First-principles data

Compound; Space group; Functional; Result
Ti6NbIn5; Cmmm, #65; r2SCAN; "largest spin moment within a sphere 0.71 μB; best other order less best altermagnet -7.4 meV per magnetic atom"
Ti4TaFe5; P4/mmm, #123; r2SCAN; largest spin moment within a sphere 1.27 μB